RPBE gives the Σ5 (210)[001] symmetric tilt grain boundary in fcc Cu (uniaxial strain along the GB normal at 0 K with no lateral strain, 30-site bicrystal supercell, shortest dimension 3.6 Å, 12 Å between GBs, E_cut = 520 eV, zero strain at the clean bicrystal length, positive in tension) a normal stress (at 18% strain) of 14.9 GPa. r2SCAN predicts that Zr substituting for Al at the Σ9 (221)[1-10] symmetric tilt grain boundary in CsCl-type NiAl (GB doped with 1 Zr per 0.25 nm², tension along z (GB normal) at 0 K, εxx = εyy = 0, 56-site bicrystal, min. width 4.0 Å, inter-GB distance 14 Å, εzz referred to the undoped bicrystal length, σzz > 0 for tension) (remark: a lower structure of the boundary may exist; not fully relaxed; a rearranged structure's, as it has already given way in part) has a normal stress (at 23.25% strain) of 13.6 GPa and a normal stress (at 24% strain) of 13.9 GPa. r2SCAN predicts that a perfect crystal of CsCl-type IrAl (tension normal to (111) at 0 K, lateral lattice fixed, no shear, smallest cell so no slip is possible, tensile stress positive) has a normal stress (at 30% strain) of 36.6 GPa, a normal stress (at 33% strain) of 36.3 GPa and a normal stress (at 36% strain) of 35.8 GPa. RPBE gives the Σ9 (114)[1-10] symmetric tilt grain boundary in bcc Mo (uniaxial strain along the GB normal at 0 K with no lateral strain, 36-site bicrystal supercell, shortest dimension 4.5 Å, 14 Å between GBs, E_cut = 520 eV, zero strain at the clean bicrystal length, positive in tension) a normal stress (at 0% strain) of -0.3 GPa, a normal stress (at 3% strain) of 8.7 GPa, a normal stress (at 6% strain) of 16.1 GPa, a normal stress (at 9% strain) of 21.6 GPa, a normal stress (at 12% strain) of 24.8 GPa and a normal stress (at 12.75% strain) of 24.6 GPa. r2SCAN gives the Σ9 (114)[1-10] symmetric tilt grain boundary in bcc W (pulled along its normal at 0 K with the lateral lattice held, 34-site bicrystal 4.5 Å across at its narrowest with boundaries 13 Å apart, 520 eV cutoff, strain counted from the clean bicrystal's length, tension positive) (remark: not fully relaxed) a normal stress (at 14.25% strain) of 20.9 GPa and a normal stress (at 15% strain) of 22.0 GPa. r2SCAN predicts that the Hg_Al substitutional defect at the Σ5(210)[001] STGB in fcc Al (GB doped with 1 Hg per 0.18 nm², tension along z (GB normal) at 0 K, εxx = εyy = 0, 32-site bicrystal, min. width 4.0 Å, inter-GB distance 15 Å, εzz referred to the undoped bicrystal length, σzz > 0 for tension) (remark: not fully relaxed) has a normal stress (at 12% strain) of 3.7 GPa. RPBE predicts that the Σ11 (113)[1-10] symmetric tilt grain boundary in fcc Ir (uniaxial strain along the GB normal at 0 K with no lateral strain, 22-site bicrystal supercell, shortest dimension 2.7 Å, 13 Å between GBs, E_cut = 450 eV, zero strain at the clean bicrystal length, positive in tension) (remark: not fully relaxed) has a normal stress (at 9.75% strain) of 23.4 GPa, a normal stress (at 10.5% strain) of 18.5 GPa and a normal stress (at 12% strain) of 21.8 GPa.